PET-OMAD-S (machine-learned potential) predicts that CuPtSr in P-6m2 has a C44 of 27.14 GPa, a Poisson's ratio (Voigt–Reuss–Hill average) of 0.333, a longitudinal sound velocity vl (polycrystalline) of 3.579 km/s, a polycrystalline shear wave velocity of 1.792 km/s and a θD from elastic constants of 214.4 K.
LDA gives BiNiLa in F-43m (+2.4% shear, axes [001] and [110]) a lowest optical phonon frequency at Γ (imaginary shown as negative) of 115.3 cm-1.
r²SCAN predicts that AlGa3P4 in P-4m2 (under biaxial strain of +1.5% in the (001) plane, other dimensions fixed) has a mean distance to the closest neighbouring atom of 2.385 angstrom, a shortest center-to-vertex distance in the P coordination polyhedron of 2.385 angstrom and a longest P bond length in the first coordination shell of 2.389 angstrom.
r²SCAN gives BeCd2Hg2Se5 in I-4m2 a calculated Eg^dir of 0.404 eV.